Computed values

r²SCAN run on Bi2Cu5B4O14 (space group P-1) finished: mean phonon frequency (Bi) = 107 cm-1, mean phonon frequency (Cu) = 212 cm-1, mean phonon frequency (B) = 891 cm-1, mean phonon frequency (O) = 489 cm-1
r²SCAN+U run on CoCuF7 (space group Imma) finished: mean phonon frequency (Cu) = 281 cm-1, mean phonon frequency (Co) = 323 cm-1, mean phonon frequency (F) = 313 cm-1
r²SCAN run on ZnSeO4 (space group Cmcm) finished: mean phonon frequency (Zn) = 159 cm-1, mean phonon frequency (Se) = 341 cm-1, mean phonon frequency (O) = 458 cm-1
r²SCAN run on La2SnO5 (space group Pnma) finished: mean phonon frequency (La) = 132 cm-1, mean phonon frequency (Sn) = 200 cm-1, mean phonon frequency (O) = 376 cm-1
r²SCAN run on AgBaF4 (space group I4/mcm) finished: mean phonon frequency (Ag) = 143 cm-1, mean phonon frequency (Ba) = 107 cm-1, mean phonon frequency (F) = 237 cm-1
r²SCAN+U+rVV10 run on VTa2F12 (space group P-1) finished: mean phonon frequency (Ta) = 178 cm-1, mean phonon frequency (V) = 268 cm-1, mean phonon frequency (F) = 325 cm-1
r²SCAN run on marcasite-type RuAs2 (space group Pnnm) finished: mean phonon frequency (Ru) = 209 cm-1, mean phonon frequency (As) = 209 cm-1
r²SCAN run on Sr3PtO6 (space group R-3) finished: mean phonon frequency (Sr) = 140 cm-1, mean phonon frequency (Pt) = 195 cm-1, mean phonon frequency (O) = 380 cm-1
r²SCAN+rVV10 run on CaCs6S4 (space group P63mc) finished: mean phonon frequency (Cs) = 56 cm-1, mean phonon frequency (Ca) = 195 cm-1, mean phonon frequency (S) = 157 cm-1
r²SCAN run on RbBa2BiO5 (space group Immm) finished: mean phonon frequency (Rb) = 64 cm-1, mean phonon frequency (Ba) = 111 cm-1, mean phonon frequency (Bi) = 156 cm-1, mean phonon frequency (O) = 323 cm-1
r²SCAN run on Dy3BeCrS7 (space group P63) finished: mean phonon frequency (Dy) = 101 cm-1, mean phonon frequency (Be) = 480 cm-1, mean phonon frequency (Cr) = 232 cm-1, mean phonon frequency (S) = 250 cm-1
r²SCAN run on RhInCa2O6 (space group P21/c) finished: mean phonon frequency (Ca) = 206 cm-1, mean phonon frequency (In) = 172 cm-1, mean phonon frequency (Rh) = 264 cm-1, mean phonon frequency (O) = 397 cm-1
r²SCAN run on NiSrC2 (space group Amm2) finished: mean phonon frequency (Sr) = 137 cm-1, mean phonon frequency (Ni) = 209 cm-1, mean phonon frequency (C) = 605 cm-1
r²SCAN run on TaScPtO6 (space group P42nm) finished: mean phonon frequency (Pt) = 202 cm-1, mean phonon frequency (Sc) = 274 cm-1, mean phonon frequency (Ta) = 170 cm-1, mean phonon frequency (O) = 470 cm-1
r²SCAN run on Cr4InMnSe8 (space group F-43m) finished: mean phonon frequency (Mn) = 158 cm-1, mean phonon frequency (In) = 120 cm-1, mean phonon frequency (Cr) = 209 cm-1, mean phonon frequency (Se) = 148 cm-1
r²SCAN run on Nb2O3 (space group R-3) finished: mean phonon frequency = 359 cm-1, Debye temperature of the mean phonon frequency = 689 K, widest phonon gap = 34 cm-1, zero point energy = 66.8 meV/atom, isochoric specific heat at 298 K = 0.411 J/(g K)